CH3 adsorbed on α-quartz SiO2(0001) with 9.7 × 10¹⁴ geminal silanols per cm², molecular adsorption, coverage 0.70 nm⁻² by r2SCAN+rVV10 (remark: this method missed its lab check) => adsorption energy, defined as E(adsorbate/surface) − E(surface) − E(free adsorbate) -0.18 eV